DFT results

We ran DFT-PBE on LiCoPdF6 (R3, no. 146) and found that its net moment is 0.22 μB per atom.

We ran DFT-r2SCAN on Bi2MgHgS5 (C2/m, no. 12) and found that its net moment is 0.00 μB per atom.

When Cr2VF6 (P42/mnm) is calculated with r2SCAN+U+rVV10 (remark: the magnetic order is undecided), the net moment is 0.33 μB per atom.

When Zn6Sb5 (R-3c, no. 167) is calculated with r2SCAN+rVV10, the net moment is 0.00 μB per atom.

We ran DFT-r2SCAN on KAsS2 (P212121, no. 19) and found that its net moment is 0.00 μB per atom.

When TlCu2VS4 (I-4) is calculated with DFT-r2SCAN, the net moment is 0.00 μB per atom.

When Tl3MnBr5 (Cmcm, no. 63) is calculated with r2SCAN+rVV10, the net moment is 0.00 μB per atom.

When Li5Mn3Sb4 (I-42m, no. 121) is calculated with DFT-r2SCAN, the net moment is 1.17 μB per atom.

We ran DFT-r2SCAN on Ba3V2S8 (R-3m, no. 166) and found that its net moment is 0.00 μB per atom.

When rh-indium sesquioxide is calculated with DFT-r2SCAN, the net moment is 0.00 μB per atom.

When niobium(II) sulfide (NbS) (P-6m2, no. 187) is calculated with DFT-r2SCAN, the net moment is 0.00 μB per atom.

We ran DFT-r2SCAN on WMnB2 (I41md, no. 109) and found that its net moment is 0.00 μB per atom.